Computed values

The reaction N-H* + MoO2Cl2 → N-MoO2Cl* + HCl (first ligand exchange) on GaN(10-10) surface with every top-layer Ga capped by one NH2 and every top-layer N capped by one H (cell cross-section 0.99 nm² parallel to the surface) was studied in r²SCAN+rVV10, where its interatomic distance of the newly created Mo-N bond in the reaction product equals 1.92 Å.
HBr(ads) on nitrogen-terminated ε-TaN(10-11) was studied in r²SCAN+rVV10//rev-vdW-DF2 (remark: the same calculation in rev-vdW-DF2 missed its lab check), where its adsorption energy E_ads (negative = bound) equals -0.94 eV.
Within ωB97M-V//ωB97X-D3(BJ), the gas-phase dissociative ionization e⁻ + InMe(NHMe) → In(NHMe) + CH3⁺ + 2 e⁻ (remark: not checked against measurements) is found to have a thermochemical onset at 0 K of 10.59 eV.
H interstitial near the interface of coherent Si0.75Ge0.25 on Si(001) (d = 1.3 Å from interface 1 into Si0.75Ge0.25, q = +1: 2 Si neighbours, q = -1: 1 Si neighbours) was studied in HISS (remark: one site in one model; a metastable level in HSE06; the same calculation in HSE06 missed its lab check), where its defect transition level (0/-1) above E_V of Si0.75Ge0.25 equals 0.59 eV.
Within LC-ωPBE, a Si dangling bond (backed by three Si, a centre of the Pb family) near the interface of SiO2/Si0.75Ge0.25(110) strained to Si (0.9 Å into the Si0.75Ge0.25 from interface 1, total charge 0, reaction: Si• + H2O → Si-OH + H) (remark: one path at one site in one model; the bonds that change differ from those named; the released atom ends up bonded, not free; not checked against measurements) is found to have an energy at the top of the minimum-energy path relative to the unreacted neutral dangling bond and isolated H2O of 1.11 eV and an E_FS relative to neutral DB + H2O(g) of 0.09 eV.
A Ga atom (bonded to 4 O; 3.54 Å from the defect) at interstitial H (charge -1; as a hydroxyl; nearest metals In at 2.6 Å, Zn at 2.6 Å, Ga at 3.0 Å, Ga at 3.0 Å and Ga at 3.1 Å) in InGaZnO4 (amorphous, low density, 5.24 g/cm³) was studied in LAK on r²SCAN geometries (remark: such values missed their lab check; a learned potential made the glass; metals trap two of the electrons, and in HSE06 such forms are almost never as stable as charge +1), where its C_Q(⁷¹Ga) equals -4.3 MHz.
Within HSE06 (relaxed in HSE06) + transition-state theory with r²SCAN prefactors, oxygen vacancy (V_O) in amorphous indium gallium zinc oxide with In:Ga:Zn = 10:1:1 (177-atom cell, configuration 7) (remark: a learned potential made the glass; not checked against measurements; the highest saddle's energy is only estimated; corrected for the glass's own relaxation) is found to have a log D (base 10, D in cm²/s) at 300 °C with E_F pinned at the CBM and trapping in the 0 charge state of -12.1 and a log D (base 10, D in cm²/s) at 400 °C with E_F pinned at the CBM and trapping in the 0 charge state of -10.6.
CH3NCH adsorbed on Ir(111) was studied in rev-vdW-DF2, where its Bader net charge Q_ads equals -0.12 e, its adsorbate-induced work function change, one adsorbate per 1.03 nm² equals -0.97 eV and its maximum harmonic vibrational wavenumber of the adsorbate equals 3014 1/cm.
Within scalar-relativistic LDA, a single gas-phase pair of neutral Sr and Lu atoms (state: lowest found, energy reference: free atoms) (remark: not checked against measurements) is found to have a potential energy of interaction with the atoms 2.4 Å apart of 0.986 eV, a potential energy of interaction with the atoms 2.6 Å apart of 0.246 eV, a potential energy of interaction with the atoms 2.8 Å apart of -0.205 eV and a potential energy of interaction with the atoms 3 Å apart of -0.409 eV.
Within HISS, interstitial Ru in alpha-Al2O3 in R-3c (net spin 1 μB at charge +3 and 0 μB at charge +2, in a metastable form at charge +2) (remark: such values missed their lab check) is found to have a vertical optical emission energy, conduction band to defect, charge +3 before capture of 5.37 eV, an E_opt (vertical), electron photoionization to the conduction band from charge +2 of 7.67 eV, a vertical emission energy for radiative hole capture at charge state +2 of 1.78 eV and a vertical absorption energy for exciting a valence band electron to the defect at charge +3 of 4.08 eV.
the gas-phase dissociative electron attachment e⁻ + SiMe2(CF3) → SiMe2⁻ + CF3 was studied in ωB97M-V//ωB97X-D3(BJ) (remark: not checked against measurements), where its thermochemical onset at 0 K equals 2.32 eV.
Within r²SCAN+rVV10, the reaction GeH4(g) + H* → GeH3* + H2(g) (exchange with a surface group; the molecule's Ge atom gives one of its own H atoms to the leaving group, and takes the surface's) at a surface Si atom on Si0.5Ge0.5(001) 2×1, H-covered, strained to Si, −2.0% (cell cross-section 2.36 nm² parallel to the surface) (remark: one random arrangement of the alloy) is found to have a ZPE correction to the activation barrier, relative to the adsorbed state of -0.12 eV, a difference in zero-point energy between the transition state and the separated reactants of -0.09 eV, a ΔE_ZPE of adsorption, prior to reaction of 0.03 eV and a ZPE(separated products) − ZPE(separated reactants) of -0.11 eV.
Within r²SCAN+rVV10, the reaction Si-Si + HF → Si-F + H-Si of one molecule with one Si-Si bond in a-SiOₓ (x = 1.75, Si40O70 model) (at one 2.37 Å bond picked for a low transition state, with the attacked Si bonded to 3 O and 1 Si, and the leaving Si to 3 O and 1 Si at angles of 107°, 110° and 112° to the bond, with the molecule beside it, before it reacts) (remark: the glass is a bond-switching model) is found to have a QTAIM charge of the attacked Si center of 2.44 e, a Bader charge of the leaving silicon of 2.48 e, a Bader charge on the F atom of the molecule of -0.80 e and an AIM charge on the hydrogen atom being transferred of 0.75 e.
SiH3(NiPr2) adsorbed on bare AlN(10-10) (coverage 1.08 per nm², reacted: split into SiC6H16N (on Al and N) and H (on Al), 1 Si-H bond opened) was studied in RPBE-D3//r²SCAN+rVV10 (remark: not checked against measurements; other products may be lower), where its reactive adsorption energy E_ads vs. gas-phase adsorbate (more negative = stronger binding) equals -3.29 eV.
the H-transfer step from adsorbed CH3NC(CH2)NCH2 to the Ru(10-11) surface, CH3NC(CH2)NCH2* → CH3NC(CH2)NCH* + H* was studied in harmonic transition-state theory on r²SCAN+rVV10//rev-vdW-DF2 (remark: the same calculation in rev-vdW-DF2 missed its lab check on barriers), where its log10 of the forward rate constant in s⁻¹ at 200 °C equals 10.1, its log10 of the forward rate constant in s⁻¹ at 300 °C equals 10.6, its log10 of the forward rate constant in s⁻¹ at 400 °C equals 11.0 and its lg(k_rev/s⁻¹) at 300 °C, site-normalised, unit coverages equals 5.7.
the gas-phase dissociative electron attachment e⁻ + Zr(OEt)3 → Zr(OEt)2 + OEt⁻ was studied in ωB97M-V//ωB97X-D3(BJ) (remark: not checked against measurements; a ground state's spin is unsure; spin-contaminated), where its thermochemical onset at 0 K equals 3.53 eV.